Simulation summary

electron-impact cracking of CH2SH gas to H2CS⁺ + H + 2e⁻, parent molecule: sulfanylmethyl radical
functional: r2SCAN-D4//ωB97X-D3(BJ)
remark: not checked against measurements
thermochemical onset at 0 K: 11.23 eV

amorphous phase of In-Ga-Zn-O with 2:1:1 cation stoichiometry, In atom (bonded to 4 O and 1 H; to 5 O without the defect; 1.95 Å from the defect) at an O vacancy holding one H (charge -1; as H on metal; the missing O was bonded to 3 In and 1 Zn; nearest metals Zn at 1.9 Å, In at 2.2 Å, In at 2.2 Å, In at 2.8 Å and Zn at 3.5 Å)
functional: LAK on r2SCAN geometries
remark: such values missed their lab check, which had only other elements; a learned potential made the glass; it may ionize in a larger cell; metals trap two of the electrons, and in HSE06 such forms are almost never as stable as charge +1; the sign means little, as η is near 1
¹¹⁵In C_Q: 227 MHz

*SiH2N(C(CH3)(NCH(CH3)2))(CH(CH3)2) → *SiHN(C(CH3)(NCH(CH3)2))(CH(CH3)2) + *H step on cobalt (0001)
functional: RPBE//rev-vdW-DF2
remark: not checked against measurements
energy change of the surface reaction, each species adsorbed on its own: -0.62 eV

B1 MgO with 2 substitutional Be on the Mg sublattice per 16-formula-unit supercell, one quasi-random supercell, (111)-oriented film, -1% epitaxial strain, P1 symmetry
functional: r2SCAN+rVV10
remark: not checked against measurements
O weight at the valence band maximum (VBM): 0.97
O character of the CBM: 0.50
Mg character of the CBM: 0.39
Be character of the CBM: 0.12

fluorinated bixbyite In2O3(111) surface with 3.4 bridging F/nm², etch step *InF2 + *O + HF(g) + HF(g) → *InF2-F + *O-H + HF(g) (HF splitting its H-F bond over InF2 and O, with a second HF as the proton's relay), in-plane cell area of 1.78 nm²
functional: r2SCAN+rVV10
calculated electronic band gap of the thin slab prior to the step, with surface states included: 1.73 eV
calculated electronic gap of the thin product slab (surface states included, no gas-phase products present): 1.75 eV

RP Ca3Hf2O7, (001) film at +2% biaxial strain, space group Cmc21, the ideal Ruddlesden-Popper cell's axes a ≤ b, single domain at 0 K and fixed strain
functional: r2SCAN+rVV10 with PBEsol's Born charges and ε∞
remark: not checked against measurements
directionally averaged static relative permittivity εr: 23.2
static dielectric constant perpendicular to the film: 17.1
total (electronic + ionic) dielectric constant along a: 26.3
static permittivity εb: 26.3
c-axis static dielectric constant: 17.1

AlN, nickel-on-aluminum substitution, N↑ − N↓ equivalent to 3 μB at q = 0 and 2 μB at q = -1
functional: DD-r2SCAN
remark: such values missed their lab check
emission FWHM at 0 K for electron capture in charge state 0: 0.60 eV
full width at half maximum of the emission band at 0 K for hole capture at charge -1: 0.57 eV

atomic N adsorbed on α-cristobalite SiO2(101) with 4.9 F per nm², coverage 0.61 per nm², reacted: NO (with O from the surface, on Si)
functional: ωB97M-V//r2SCAN+rVV10
remark: not checked against measurements; other products may be lower
reactive adsorption energy relative to the gas-phase molecule (negative = exothermic): -0.58 eV